Computed values

formula  symmetry  experiment  theory  result
Cs1 Cu3 Se2  P-3m1  -  DFT (PBE)  volume 31 Å³/atom
Ge1 O2  P4_12_12  Ge1 O2 (rutile, P42/mnm): band gap 4.68 eV  hybrid DFT (HSE06)  theoretical least direct gap 5.43 eV
PuNi2Ge2  I4/mmm  -  DFT (r2SCAN)  volume 16 Å³/atom
La4 Ni1 Pt1 Sb4  P2_1/m  -  DFT (r2SCAN)  volume 29 Å³/atom
Hg1 In3 Na2  P3m1  -  DFT (r2SCAN)  formation energy -0.2 eV/atom
Bi2 K1  P6_3/mmc  -  DFT (PBE)  density 6.84 g/cm³; energy above competing phases 30 meV/atom; cohesive energy 2.26 eV/atom; states at Fermi level 0.51 per eV per atom
TlI7  Pba2  -  r2SCAN+rVV10  formation energy -0.2 eV/atom
F6 Mg1 Pt1  R-3  -  DFT (r2SCAN)  volume 12 Å³/atom
Mn1 O2 Pd1  C2/m  -  DFT (r2SCAN)  largest atomic moment 3.12 μB; magnetisation 0.00 T; size of the spin polarisation at Fermi level 0.0 %; lead of parallel spins over the best other order -27 meV per magnetic atom
Cr1 O5 Sr3  P4/mmm  -  r2SCAN+U  density 5.18 g/cm³; energy above competing phases 8 meV/atom
B2 Eu1 F2 O3  P2_1  -  DFT (r2SCAN)  volume 10 Å³/atom
Hf3ZrN4  P-6m2  -  DFT (PBE)  density 11.93 g/cm³; energy above competing phases -26 meV/atom; cohesive energy 7.53 eV/atom; states at Fermi level 0.10 per eV per atom